* DyNi2O6 (P-31m): CHGNet 0.3.0 (machine-learned potential) bulk modulus K 114 GPa
* Sr2OBrI (C2/m): SevenNet-l3i5 (machine-learned potential) bulk modulus K 17 GPa